Computed values

amorphous oxide of In and Zn in the atomic ratio 1:2, In atom (bonded to 5 O; 2.51 Å from the defect) at interstitial H (charge -1; as a hydroxyl; nearest metals Zn at 2.4 Å, Zn at 2.4 Å, Zn at 2.4 Å, Zn at 2.4 Å and In at 2.5 Å)
functional: r2SCAN
remark: such values missed their lab check, which had only other elements; a learned potential made the glass; it may ionize in a larger cell; metals trap two of the electrons, and in HSE06 such forms are almost never as stable as charge +1
¹¹⁵In NMR quadrupolar coupling parameter C_Q: 310 MHz
η (EFG): 0.46

amorphous In-Ga-Zn-O (In:Ga:Zn = 4:1:1), In atom (bonded to 6 O; 3.40 Å from the defect) at an O vacancy with one H 4.2 Å away (charge -1; as H on metal; the missing O was bonded to 1 In and 2 Ga; the metals nearest to the vacant site are Zn at 1.7 Å, In at 1.8 Å, In at 2.3 Å, In at 2.4 Å and Ga at 3.5 Å)
functional: r2SCAN
remark: such values missed their lab check, which had only other elements; a learned potential made the glass; metals trap two of the electrons, and in HSE06 such forms are almost never as stable as charge +1; the sign means little, as η is near 1
¹¹⁵In NMR quadrupolar coupling parameter C_Q: 116 MHz
η (EFG): 0.99